Computed values

amorphous HfO2 with 6.7 F atoms/nm², C atom (bonded to H and 2 C) of intact adsorbed hexafluoroacetylacetone (enol), θ = 0.84 nm⁻² | r2SCAN on r2SCAN+rVV10 geometries (remark: one small patch, and a learned potential made the glass; the surface is metastable, as it has a lower form; a bond of the surface opens) | ground-state partial charge on C from Bader analysis: 0.10 e | Bader charge on core-ionised C, counting the hole's positive charge: -1.22 e | adsorbate Bader electron gain in the core-hole state (overstates charge transfer): 0.23
HCl-modified H-Si(110) (originally one H on each top Si, 2.4 HCl/nm² added), recoil ejection of Cl from the surface, Cl coordinated to 1 Si of the surface and sitting 1.01 Å below the top atom, one run after a 9.322 eV kick straight out along the normal, lateral cell area 1.25 nm², 0 K | r2SCAN molecular dynamics | Cl rise (t = 7.6 fs): 0.54 Å | Cl rise (t = 15.4 fs): 1.08 Å | Cl rise (t = 22.2 fs): 1.52 Å | Cl rise (t = 30.88 fs): 2.05 Å | Cl rise (t = 40.28 fs): 2.57 Å | Cl rise (t = 50.56 fs): 3.08 Å
4H-silicon carbide, complex of a Ga atom occupying a Si lattice site and a Sc atom occupying a Si lattice site, 4H polytype, charge -1, spin 1/2, on the hexagonal site of Si and the quasi-cubic site of Si, about Cs symmetry, nucleus: Ga with 4 C at 1.98 to 2.00 Å, part of the defect, 2.0 Å from the atom with the most spin | HSE06 | e²qQ/h for ⁶⁹Ga: 17.2 MHz | asymmetry parameter of the electric-field-gradient (EFG) tensor: 0.11 | Voronoi spin population of the atom: 0.003 electrons | N_s↑ − N_s↓ in the atom's PAW sphere: -0.005 electrons | l = 1 component of the spin population in the atom's PAW sphere: -0.002 electrons | d-projected spin magnetization within the atom's PAW sphere: 0.013 electrons
gas-phase ligand exchange via proton transfer In(CH3)3 + CH3C(O)OH → In(CH3C(O)O)(CH3)2 + CH4 | transition-state theory with Eckart tunneling on PW6B95-D3(BJ)//ωB97X-D3(BJ) (remark: the same calculation in ωB97M-V missed its lab check on rates; overstated, as the saddle lies below the reactants) | log10 rate constant (cm3 molecule-1 s-1, 100 °C, high-P limit): -12.5 | log10 rate constant (cm3 molecule-1 s-1, 200 °C, high-P limit): -13.1 | log10 rate constant (cm3 molecule-1 s-1, 300 °C, high-P limit): -13.4 | log10 rate constant (cm3 molecule-1 s-1, 400 °C, high-P limit): -13.6
Ga-Zn-O in the amorphous phase (Ga:Zn at. ratio 1:5), O atom (of a hydroxyl; neighbours Zn at 1.95 Å (which has 4 O), Zn at 2.00 Å (4 O); H at 0.983 Å; 0.98 Å from the defect) at interstitial H (charge +1; as a hydroxyl; nearest metals Zn at 2.4 Å, Zn at 2.6 Å, Zn at 3.1 Å, Ga at 3.1 Å and Zn at 3.1 Å) | r2SCAN with half a core hole (remark: such values missed their lab check; a learned potential made the glass) | O K-edge XANES onset shift (same atom, with defect minus without): 1.87 eV | O K-edge XAS spectral centroid relative to that of the same atom in the absence of the defect: 1.21 eV
Mn diffusion in bulk hcp Ru | RPBE (remark: the same calculation in r2SCAN missed its lab check) | activation energy for diffusion (including any defect formation energy): 4.63 eV
AlH3Cl/Ni2Al3(10-11) (Al-terminated) | rev-vdW-DF2 | shortest Al_ads–Al_surf distance: 2.72 Å | smallest bond length between H of the adsorbate and Al of the surface: 1.70 Å | Al–Cl bond distance in the adsorbate: 2.13 Å | length of the longest Al-H bond within the adsorbed species: 1.80 Å
fivefold site on the (01-12) surface of GaF3, reaction Ga* + F* + H2(g) → GaH* + HF(g) at a top Ga atom (originally bonded to 5 F), lateral cell area of 2.01 nm² | RPBE//r2SCAN+rVV10 (remark: not checked against measurements; a state may be metastable) | reaction energy of the ligand's uptake: 0.85 eV
Mn6 adsorbed on clean wurtzite ZnO(10-10), energetically preferred flat adsorption geometry | r2SCAN+rVV10 (remark: the flat form isn't level) | shortest Mn-Mn internuclear distance in the cluster: 2.59 Å | minimum distance to surface O atoms: 1.93 Å | Bader charge transfer from the cluster to the support (positive when the cluster loses electrons): 2.55 e | sum of the Hirshfeld spin moments of the cluster atoms: 0.4 μB | cluster/support interaction energy with the isolated cluster kept at its adsorbed geometry (positive for attraction): 10.29 eV
Si–O bond cleavage in SiF3-OSi(OH)3 (a cluster model of SiO2) by F⁻ in aqueous solution, 1 explicit waters beyond the reactants, c(etchant) = 1 mol/L, associative | r2SCAN-D4/SMD//B3LYP-D4 (remark: this method missed its lab check; with so few waters the separated reactants lie too high, so the etchant seems too reactive) | ΔG_PC relative to isolated reactants (T = 25 °C): -71.9 kJ/mol
Ga-Zn-O in the amorphous phase (Ga:Zn at. ratio 1:1), O atom (bonded to 2 Ga and 1 Zn; 2.02 Å from the defect) at an O vacancy holding two H (charge +2; as one H on metal and a hydroxyl; the missing O was bonded to 2 Ga and 1 Zn; nearest metals Ga at 1.9 Å, Ga at 1.9 Å, Ga at 3.5 Å, Zn at 3.8 Å and Ga at 3.8 Å) | HSE06 on r2SCAN geometries (remark: such values missed their lab check; a learned potential made the glass; includes a lasting rearrangement of the glass) | ¹⁷O quadrupole coupling C_Q (eQV_zz/h): 3.93 MHz
bixbyite yttrium(III) oxide, Ca atom occupying an Y lattice site, charge 0, spin 1/2, on the Y site with 6 O at a mean 2.28 Å, about C1 symmetry, nucleus: O with 4 Y at 2.27 to 2.35 Å, 2.82 Å from the atom with the most spin | r2SCAN on HSE06 geometries (remark: a lower, rearranged state exists; in a test radical the isotropic part was over 25% off the all-electron value) | isotropic hyperfine parameter a for ¹⁷O: -13.3 MHz | electron–nuclear dipolar coupling constant T for ¹⁷O (A∥ = A_iso + 2T): -15.5 MHz
Zn on Ta's site in amorphous Ta40W35Si25, mean over sites | r²SCAN (remark: not checked against measurements; a learned potential made the glass; only 1 site gave a value; sites were chosen for an easy hop of the host's atom) | E_b(solute–V_Ta), neighbouring pair, positive for attraction: 0.14 eV | ΔE‡ for the hop into a neighboring Ta vacancy: 0.12 eV | vacancy-assisted diffusion activation energy measured from the Ta self-diffusion value (difference of migration barriers, less the binding to the vacancy): -0.49 eV
amorphous InGaZnO4 slab bearing 6.9 OH per square nanometer of surface, band of the Mo-O stretch of O bonded to Mo (one mode per cell) at the reacting site after the step O-MoO2Cl* + H2O → O-MoO2(OH)* + HCl (earlier: MoO2Cl2 binds at O-H and loses Cl as HCl), lateral cell size 1.2 nm² | rev-vdW-DF2 (remark: such values missed their lab check in r2SCAN+rVV10; one small patch, and a learned potential made the glass; the product may have lower forms) | harmonic frequency ω: 944 cm^-1
AlN(10-10), with one OH on each top Al and one H on each top N, Al atom (bonded to 3 Cl, and to O of the surface) of intact adsorbed AlCl3, coverage 1.08 per nm² | r2SCAN ΔSCF on r2SCAN+rVV10 geometries (remark: not checked against measurements; the surface is metastable, as it has a lower form; a bond of the surface opens) | XPS chemical shift of Al 2p3/2 vs. Al bonded to 3 Cl in AlCl3(g): -3.63 eV | initial-state Al 2p3/2 chemical shift referenced to Al bonded to 3 Cl atoms in the free AlCl3 molecule: -2.55 eV | final-state term of ΔBE(Al 2p3/2) vs. gas-phase AlCl3 (reference Al bonded to 3 Cl): -1.08 eV
hydrolysis of TaO(OH)2–OTaO(OH)2 (a cluster mimicking Ta2O5) at the Ta–O bond promoted by NH3(aq), 3 extra explicit H2O, [etchant] = 1 M, hydrolysis pathway | LC-ωPBE-D3(BJ)/SMD//B3LYP-D4 (remark: this method missed its lab check; the change with temperature is unreliable; rough, as its top isn't a saddle; the metal has fewer neighbors than in many solids, so may react far more easily than its film; the metal may hold too few waters; ωB97M-V's barriers on metals are below measured ones; forms with a further bridge, which can be much lower, were left out) | log10(k_Eyring/s⁻¹) per bond at 80 °C with 1 mol/L etchant: 3.0
the reaction MoO2Cl2* → MoO2Cl* + Cl* on Mo(321) precovered with 5.4 Al per nm², 1.11 nm² cell | RPBE//rev-vdW-DF2 (remark: it may split as it lands) | E_a from the adsorbed reactant: 0.47 eV
the reaction TaI5* → TaI4* + I* on Al-terminated Al3Ta(110) precovered with 17.2 H per nm², 1.4 nm² cell | RPBE//rev-vdW-DF2 (remark: the surface itself rearranges; the search may have missed a lower arrangement of the layer; may include a further rebuilding of the surface; it binds differently on the clean surface) | transition-state destabilisation relative to the clean surface, both energies referenced to the gas (positive = less stable): 0.66 eV
otherwise clean Ge(001)-2×1, reaction Br* + H* → HBr(g) (recombinative desorption) at facing atoms of two dimer rows (Ge-Br and Sn-H), 2.56 nm² cell | r2SCAN+rVV10 (remark: this method missed its lab check on barriers) | forward activation energy: 0.99 eV | reverse activation barrier measured from the adsorbed final state: 0.00 eV | ΔE‡_overall, largest rise from any state to a subsequent one, desorption step included: 1.45 eV
the aqueous oxidation of the Si-Si bond of SiH2(OH)-SiH3 (a cluster model of silicon) by H2O2 with F⁻, 3 further explicit waters, etchant at 1 mol/L, its parts already together, multistep oxidation | PBE0-D3(BJ)/SMD//B3LYP-D4 (remark: this method missed its lab check; the change with temperature is unreliable) | common logarithm of the transition-state theory (TST) rate per bond per second with 1 molar pre-associated etchant at 80 °C: 3.9
corundum (aluminium oxide), Re atom occupying an Al lattice site, spin-polarized, total moment 1 μB at charge state -1 and 0 μB at charge state -2 | HSE06 + one-dimensional multiphonon theory (remark: such values missed their lab check badly, and real capture can be far faster) | electron-capture cross section of the -1 charge state at 300 K, direct multiphonon process: 1.1e-18 cm² | electron-capture cross section of the -1 charge state at 150 K, direct multiphonon process: 3.1e-19 cm² | electron-capture cross section of the -1 charge state at 450 K, direct multiphonon process: 1.7e-18 cm² | electron capture coefficient C_n at 300 K by direct multiphonon capture, initial charge state -1: 2e-11 cm³/s | thermal activation energy of σ_n near 300 K, electron capture at q = -1: 0.04 eV
bare m-ZrO2(001) surface, etch step SF4(g) → 2 F (each on 2 Zr) + SF2 (on 1 O), with the surface's Zr-O parted (SF4 breaking its S-F bond), lateral cell area of 1.07 nm² | HSE06-D3(BJ)//r2SCAN+rVV10 (remark: not checked against measurements; the surface is metastable, as it has a lower form) | ΔE_rxn (separated reactants → product): -5.18 eV
second intermediate in the aqueous cleavage of the Si-Si bond of SiF-Si at a corner of a ten-atom cage cut from silicon and capped with H, as on a (111) face (a cluster model of silicon) by acid hydrolysis with H3O⁺, 3 further explicit waters, etchant at 1 mol/L, associative path; at this point: with the bond broken and a new group on the center | B3LYP-D4/C-PCM | d(Si–Si) for the bond to the leaving group: 4.116 Å | d(Si–O) of the new bond: 1.662 Å | angle θ between the newly formed bond and the bond to the leaving group (LG): 43 deg
orthorhombic Sb2Se3 in Pnma, interstitial As | DD-RSH-CAM (remark: a lower state may be missing; this method missed its lab check) | charge-state transition level (3+/+) referenced to the VBM: 0.69 eV | charge-state transition level (3+/+) under the CBM: 0.68 eV | charge-state transition level (+/-) referenced to the VBM: 0.84 eV | charge-state transition level (+/-) under the CBM: 0.53 eV